Computed values

| crystal | system | method | remark | ΔW_sep per solute atom (Rice-Wang), solute at the most stable site of either fracture surface, negative for embrittlement [eV] | solute-induced change in work of separation, with the solute at its most stable site on either fracture surface [J/m²] |
|---|---|---|---|---|---|
| N at the [001] Σ13 (510) symmetric tilt grain boundary in bcc Mo | one segregated atom for every 0.76 nm² of boundary | DFT-r2SCAN | only its sign was checked against measurements | -1.04 | -0.22 |